{"compound": "AgLuTe₂ (silver lutetium telluride)", "space_group": "P3m1", "method": "r2SCAN", "total magnetic moment per atom [μ_B/atom]": 0.00}
{"compound": "YRu2SiC", "space_group": "Cmcm", "method": "r2SCAN", "total magnetic moment per atom [μ_B/atom]": 0.00}
{"compound": "Pb3InS3Br", "space_group": "R3m", "method": "r2SCAN+rVV10", "total magnetic moment per atom [μ_B/atom]": 0.00}
{"compound": "Li4GeSi", "space_group": "R3m", "method": "r2SCAN", "total magnetic moment per atom [μ_B/atom]": 0.00}
{"compound": "CaPO₃F", "space_group": "P6₃mc", "method": "r2SCAN", "total magnetic moment per atom [μ_B/atom]": 0.00}
{"compound": "LiScS₂ (lithium scandium sulfide)", "space_group": "R3̄m", "method": "HSE06", "total magnetic moment per atom [μ_B/atom]": 0.00}
{"compound": "SrHgF₄ (strontium mercury fluoride)", "space_group": "C2/c", "method": "r2SCAN", "total magnetic moment per atom [μ_B/atom]": 0.00}
{"compound": "Rh₂CuSb (rhodium copper antimonide)", "space_group": "Fm3̄m", "method": "r2SCAN+rVV10", "remark": "the magnetic order is undecided", "total magnetic moment per atom [μ_B/atom]": 0.05}
{"compound": "RbInMo2O8", "space_group": "P-3", "method": "r2SCAN", "total magnetic moment per atom [μ_B/atom]": 0.00}
{"compound": "Te₆O₁₁Cl₂", "space_group": "P2₁", "method": "r2SCAN", "total magnetic moment per atom [μ_B/atom]": 0.00}
{"compound": "Bi2MgTe4", "space_group": "R-3m", "method": "optB86b-vdW", "total magnetic moment per atom [μ_B/atom]": 0.00}
{"compound": "CdIn₂Te₄ (cadmium indium telluride)", "space_group": "I4̄2m", "method": "r2SCAN+rVV10", "total magnetic moment per atom [μ_B/atom]": 0.00}
{"compound": "Cs₃PO₄", "space_group": "R3m", "method": "PBEsol", "total magnetic moment per atom [μ_B/atom]": 0.00}
{"compound": "BaI₄ (barium iodide)", "space_group": "P2₁", "method": "r2SCAN", "total magnetic moment per atom [μ_B/atom]": 0.00}
{"compound": "Na₃SbS₃", "space_group": "P2₁3", "method": "r2SCAN", "total magnetic moment per atom [μ_B/atom]": 0.00}
{"compound": "IrBe2B2", "space_group": "P4/nmm", "method": "r2SCAN", "total magnetic moment per atom [μ_B/atom]": 0.00}